crystal & space group & theory & maximum local magnetic moment [μB] & magnetization [T] & magnitude of the spin polarization at the Fermi level [%] & magnetic energy difference ΔE = E_other − EFM (lowest-energy other order) [meV per magnetic atom] \\
\hline
KFeAlH6 & F-43m, #216 & PBE & 2.50 & 0.00 & 0.0 & -153 \\